* tetragonal Ca2 Ga1 O1 Sr1 (space group P4/mmm): r2SCAN enthalpy of formation -1.45 eV atom⁻¹